First-principles data

hydrogenated amorphous silicon carbon nitride (SiCN:H) with 21 at.% H (model composition Si46N32C26H28), one HF molecule, at one cell's lowest site, centred 2.47 Å from the nearest atom of the undisturbed glass, closest contact H to N 1.53 Å | r2SCAN+rVV10 (remark: not checked against measurements; the glass is a bond-switching model; for the intact gas, which may also react with the glass) | solution energy (from the free gas, negative if bound): -0.64 eV | zero-point correction to the solution energy: 0.06 eV
zirconium carbide (Fm-3m, #225), C-site Cu | r2SCAN (remark: not checked against measurements) | solution energy (against bulk Cu and diamond): 3.08 eV
a-Si2N2O, one Ne atom, at one cell's lowest site, centred 2.74 Å from the nearest atom of the undisturbed glass, closest contact Ne to O 2.76 Å | r2SCAN+rVV10 (remark: not checked against measurements; a learned potential made the glass) | solution energy (from the free gas, negative if bound): -0.15 eV | zero-point correction to the solution energy: 0.02 eV
TiSi (Pnma), F trapped at a vacancy of Si, F next to 3 Ti, including the vacancy's formation, F taken from F2 gas, removed Si referred to the pure element | PBEsol on rescaled r2SCAN geometries (remark: not checked against measurements) | solution energy (without zero-point energy): -0.84 eV | solution energy (with zero-point energy from r2SCAN): -0.82 eV
NbN (P-6m2), Mo on Nb's site | RPBE on r2SCAN geometries (remark: not checked against measurements) | solution energy (against bulk Mo and bulk Nb): 1.23 eV
Ru2Al3 (I4/mmm, #139), fluorine trapped by the aluminum vacancy, the lowest of the inequivalent Al sites, F next to 4 Al and 1 Ru, including the vacancy's formation, F taken from HF with release of H2, removed Al referred to the pure element | PBEsol on rescaled r2SCAN geometries (remark: not checked against measurements) | solution energy (without zero-point energy): 4.02 eV | solution energy (with zero-point energy from r2SCAN): 3.95 eV
ruthenium (P63/mmc, #194), N at an interstitial site, most stable site, N next to 6 Ru, N taken from N2 gas | r2SCAN+rVV10 on rescaled r2SCAN geometries (remark: the same calculation in r2SCAN missed its lab check on heats of solution) | solution energy (without zero-point energy): 1.73 eV | solution energy (with zero-point energy from r2SCAN): 1.75 eV
Mo_i in amorphous Zr41Si11N48, relaxed from the largest voids, mean over sites | PBEsol on r2SCAN geometries (remark: not checked against measurements; a learned potential made the glass; the glass settled further at some sites) | solution energy (against bulk Mo): 0.78 eV
rhodium (Fm-3m, #225), P at an interstitial site, most stable site, P next to 6 Rh, P taken from P2 gas | PBEsol on rescaled r2SCAN geometries (remark: not checked against measurements) | solution energy (without zero-point energy): -0.15 eV | solution energy (with zero-point energy from r2SCAN): -0.08 eV
interstitial In in organosilicate glass (SiCOH) with a methyl-to-Si ratio of 1, charge +2, Fermi level at mid-gap, mean over cells' lowest sites | DD-PBE0 on r2SCAN geometries (remark: not checked against measurements; the glass is a bond-switching model) | solution energy (against a free In atom): 1.87 eV
nickel monosilicide (Pnma, #62), Si-site Ag, rich limits set by the pure elements or spontaneous vacancies, ignoring other compounds | RPBE on r2SCAN geometries (remark: not checked against measurements) | solution energy (Ni-rich, Ag from bulk Ag): 0.74 eV | solution energy (Si-rich, Ag from bulk Ag): 1.67 eV
scandium trialuminide (Pm-3m, #221), Cl at an interstitial site, most stable site, Cl taken from HCl with release of H2 | RPBE on rescaled r2SCAN geometries (remark: not checked against measurements) | solution energy (without zero-point energy): 4.31 eV | solution energy (with zero-point energy from r2SCAN): 4.30 eV
OSG (SiCOH) with one methyl group per three Si atoms (modeled as Si30C10O55H30), one Xe atom, at one cell's lowest site, centred 2.55 Å from the nearest atom of the undisturbed glass, closest contact Xe to H 3.04 Å | r2SCAN on r2SCAN+rVV10 geometries (remark: not checked against measurements; the glass is a bond-switching model) | solution energy (from the free gas, negative if bound): 0.04 eV
a-ZrSiO4, one He atom, at one cell's lowest site, centred 2.71 Å from the nearest atom of the undisturbed glass, closest contact He to O 2.72 Å | r2SCAN+rVV10 (remark: not checked against measurements; a learned potential made the glass) | solution energy (from the free gas, negative if bound): 0.02 eV | zero-point correction to the solution energy: 0.04 eV
an extra La atom in amorphous Ta50Si20N30, relaxed from the largest voids, mean over sites | RPBE on r2SCAN geometries (remark: not checked against measurements; a learned potential made the glass) | solution energy (against bulk La): 0.74 eV
phosphosilicate glass (PSG) with P:Si = 1:8 (Si32P4O74 model), one HF molecule, at one cell's lowest site, centred 2.23 Å from the nearest atom of the undisturbed glass, closest contact H to O 1.48 Å | r2SCAN on r2SCAN+rVV10 geometries (remark: not checked against measurements; the glass is a bond-switching model) | solution energy (from the free gas, negative if bound): -0.58 eV
a-SiOCN containing 11 at.% H (Si40O40N18C10H14 cell), one Cl2 molecule, at one cell's lowest site, centred 2.9 Å from the nearest atom of the undisturbed glass, closest contact Cl to N 2.62 Å | r2SCAN+rVV10 (remark: not checked against measurements; the glass is a bond-switching model; for the intact gas, which may also react with the glass) | solution energy (from the free gas, negative if bound): -0.80 eV | zero-point correction to the solution energy: 0.02 eV
porous methylated silica glass (SiCOH) containing two CH3 groups per three Si (modeled by Si27C18O45H54), one Cl2 molecule, at one cell's lowest site, centred 2.83 Å from the nearest atom of the undisturbed glass, closest contact Cl to O 2.86 Å | r2SCAN+rVV10 (remark: not checked against measurements; the glass is a bond-switching model; for the intact gas, which may also react with the glass) | solution energy (from the free gas, negative if bound): -0.43 eV | zero-point correction to the solution energy: 0.02 eV
densified vitreous SiO2, one N2 molecule, at one cell's lowest site, centred 2.97 Å from the nearest atom of the undisturbed glass, closest contact N to O 2.97 Å | PBE0-D3(BJ) on r2SCAN+rVV10 geometries (remark: not checked against measurements; the glass is a bond-switching model) | solution energy (from the free gas, negative if bound): -0.24 eV
an extra Pb atom in hydrogenated amorphous silicon carbonitride (SiCN:H) with 39% H, charge 0, mean over cells' lowest sites | r2SCAN (remark: not checked against measurements; the glass is a bond-switching model) | solution energy (against bulk Pb): 1.22 eV | solution energy (against a free Pb atom): -1.59 eV
titanium disilicide (Fddd, #70), Si-site Ga, rich limits set by the pure elements or spontaneous vacancies, ignoring other compounds | RPBE on r2SCAN geometries (remark: not checked against measurements) | solution energy (Ti-rich, Ga from bulk Ga): -0.25 eV | solution energy (Si-rich, Ga from bulk Ga): 0.52 eV
HfN (Fm-3m), Ti on Hf's site | r2SCAN (remark: not checked against measurements) | solution energy (against bulk Ti and bulk Hf): -0.05 eV
pentatitanium trisilicide (P63/mcm, #193), Si-site Ru, rich limits set by the pure elements or spontaneous vacancies, ignoring other compounds | optB86b-vdW on r2SCAN geometries (remark: not checked against measurements) | solution energy (Ti-rich, Ru from bulk Ru): -0.31 eV | solution energy (Si-rich, Ru from bulk Ru): 1.75 eV
titanium trialuminide (I4/mmm, #139), carbon trapped by the aluminum vacancy, the lowest of the inequivalent Al sites, C next to 2 Ti and 3 Al, including the vacancy's formation, C taken from CH4 with release of H2, removed Al referred to the pure element | r2SCAN (remark: not checked against measurements) | solution energy (without zero-point energy): 3.71 eV | solution energy (with zero-point energy): 3.15 eV